1. TaVMo2Se8 (P-6m2): optB88-vdW density of states within about 0.4 eV of the Fermi level 0.326 states/eV per atom, spin polarisation near the Fermi level -11.11 %, largest spin moment on one atom 1.165 μB
2. CrTeO₆ (Pmn2₁): LAK density of states within about 0.4 eV of the Fermi level 0.399 states/eV per atom
3. RuTa₃O₈ (Cm), P = 6 GPa: r²SCAN density of states within about 0.4 eV of the Fermi level 0.121 states/eV per atom
4. Zr6CN5 (P-3m1): WC density of states within about 0.4 eV of the Fermi level 0.299 states/eV per atom
5. T1-Mo₅Si₃, (110) biaxial strain, ε = +3%: PBEsol density of states within about 0.4 eV of the Fermi level 0.682 states/eV per atom, energy relative to the unstrained cell 34.81 meV/atom, mean in-plane stress, positive in tension 12.54 GPa
6. YAl₃B₄N₈ (Pmm2): LDA (remark: doubtful) density of states within about 0.4 eV of the Fermi level 0.228 states/eV per atom
7. B2 MnAu (Pm3̄m), (111) biaxial strain, ε = +1.5%: AM05 density of states within about 0.4 eV of the Fermi level 0.586 states/eV per atom
8. Ti₂RuSeS₂ (C2): r²SCAN density of states within about 0.4 eV of the Fermi level 0.666 states/eV per atom
9. Lu₂Ni₃Si₅ (Ibam): PBE density of states within about 0.4 eV of the Fermi level 0.279 states/eV per atom
10. ordered NbSe₀.₂₅Te₁.₇₅ (Pm): PBE+D3(BJ) density of states within about 0.4 eV of the Fermi level 0.544 states/eV per atom
11. Nb₅MoC₃N₃ (P3m1), +1.5% biaxial strain in (0001), no Poisson relaxation: r²SCAN density of states within about 0.4 eV of the Fermi level 0.441 states/eV per atom, energy relative to the unstrained cell 11.00 meV/atom, mean in-plane stress, positive in tension 10.73 GPa
12. AlB₇N₆P₂ (Pm), P = 0.5 GPa: PBE+D3(BJ) density of states within about 0.4 eV of the Fermi level 0.117 states/eV per atom